{"formula": "TaIr2Cu", "sg": "I4/mmm", "case": "+1.6% biaxial strain in the (001) plane", "xc": "hybrid DFT (HSE06)", "lowest optical phonon frequency at Γ (imaginary shown as negative) [cm-1]": 140.0}
{"formula": "Cu3TaSe3Te", "sg": "R3m", "xc": "hybrid DFT (HSE06)", "calculated band-gap energy [eV]": 2.19}
{"formula": "zinc-blende GeSi", "case": "+2.4% shear strain between [001] and [110]", "xc": "DFT-PBEsol", "strain energy E_s [meV per atom]": 2.671, "shear component of the stress tensor [GPa]": 1.679}
{"formula": "SSeSn4Te2", "sg": "R-3m", "case": "at 1.5 GPa", "xc": "DFT-PBEsol", "V/N [A^3/atom]": 27.1}